First-principles data

Formula, Symmetry, System, Functional, Calculated highest occupied to lowest unoccupied eigenvalue gap [eV]
GaIn5P2As4, P3m1, "Si dopant on a Ga site (Si_{Ga}), 1-in-4 replacement", DFT (LDA), 0.000